- one adsorbed Bi atom on an Pt(111) substrate: r2SCAN+rVV10 (remark: the program warned about an electronic state) nearest-neighbour distance to Pt at the saddle point for the most facile hop 2.59 angstrom, height above the topmost atom of the clean surface at the saddle point of the lowest-barrier hop 2.09 angstrom, Bader charge at the saddle point of the lowest-barrier hop 0.79 e, absolute Hirshfeld spin moment of the adatom at the saddle point of the easiest hop 0.00 μ_B
- a single W adatom on two layers of pseudomorphic Pt on Ir(111): r2SCAN+rVV10 (remark: the added element's arrangement is assumed) minimum adatom–Pt distance in the ground-state adsorption geometry 2.32 angstrom, elevation above the unadsorbed surface's outermost atom at the energetically lowest site 1.70 angstrom, atoms-in-molecules (AIM) charge at the lowest-energy site 1.08 e, adatom spin moment magnitude (Hirshfeld) at the preferred adsorption site 0.00 μ_B